Simulation summary

gas-phase reaction AlMeCl2(NH3) → AlMeCl2 + NH3 by PBE0-D3(BJ) (remark: this method missed its lab check) → BDE_298 134.4 kJ/mol, ΔrS(298 K, 1 bar) 138 J/(mol K)
gas-phase reaction AlH2Br → AlHBr + H by CCSD(T)//PBE0-D3(BJ) (remark: not checked against measurements) → BDE_298 350.3 kJ/mol
gas-phase reaction ZnMe(CF3) → ZnMe + CF3 by r2SCAN-D4//PBE0-D3(BJ) (remark: the same calculation in ωB97M-V missed its lab check) → BDE_298 288.9 kJ/mol
gas-phase reaction Zr(allyl)Cl3 → ZrCl3 + allyl by CCSD(T)//PBE0-D3(BJ) (remark: not checked against measurements; the program warned about an electronic state) → BDE_298 267.5 kJ/mol